Formula, Space group, Functional, Result
BaSrCaP₂, "P2₁/m, no. 11", r2SCANh, mean atomic volume 33 Å3/atom
GdIr₄B₄, "P4₂/n, no. 86", GGA-PBE, largest site-resolved magnetic moment 6.89 Bohr magnetons; saturation magnetisation μ_0M_s 0.00 T; unsigned degree of spin polarisation at EF 0.0 %
Mn₃Fe₂CoAs₃, "Amm2, no. 38", GGA-PBE, total magnetic moment per atom 1.3 Bohr magnetons per atom
Sc₄CoGe, "P4/mcc, no. 124", r²SCAN, "largest site-resolved magnetic moment 0.78 Bohr magnetons; saturation magnetisation μ_0M_s 0.00 T; unsigned degree of spin polarisation at EF 0.0 %; lowest energy among non-FM spin configurations, referenced to FM -43 meV per magnetic atom"
Li₈Zn₃Pb₄, "P4̄3m, no. 215", "the learned potential PET-MAD, at its own relaxed structure and not DFT's", average atomic volume calculated with a machine-learning force field (MLFF) 18.65 Å3/atom; MLIP formation energy -0.288 eV atom⁻¹; machine-learning force field (MLFF) energy above rival phases 36 meV/atom
Rb₂CeO₃, "C2/m, no. 12", HSE, calculated Eg 4.1 eV
pyrochlore-type WO₃, -, r²SCAN, total magnetic moment per atom 0.0 Bohr magnetons per atom
HfPdGa, P-62c, GGA-PBE, total magnetic moment per atom 0.0 Bohr magnetons per atom
V4SnC3, P63/mmc, GGA-PBE, mean atomic volume 11 Å3/atom
wurtzite BeO, "P6₃mc, no. 186", r2SCAN+rVV10, total magnetic moment per atom 0.0 Bohr magnetons per atom
Cs₃Al₄Rh₂F₂₁, "Cmcm, no. 63", r2SCAN+rVV10, crystal density 4.23 g/cm^3; ΔE vs. competing phases 39 meV/atom; crystal binding energy relative to isolated atoms 4.78 eV atom⁻¹
Li₄Cr₂TcO₇, "P1, no. 1", r2SCAN+rVV10, mean atomic volume 9 Å3/atom
BaRh₃O₆, "Cmcm, no. 63", "PBEsol, fully quasi-harmonic", "mean linear thermal expansion coefficient at 300 K (full QHA, PBEsol) 6.1 ×10⁻⁶ K⁻¹"
RbPt₄Tl, "Cmmm, no. 65", LDA, mean atomic volume 22 Å3/atom
U₂ReOs₂, "Cmcm, no. 63", r²SCAN, total magnetic moment per atom 0.0 Bohr magnetons per atom
Sr₂NBr, "P3̄m1, no. 164", r2SCAN+rVV10, crystal density 4.65 g/cm^3; ΔE vs. competing phases 44 meV/atom; crystal binding energy relative to isolated atoms 4.06 eV atom⁻¹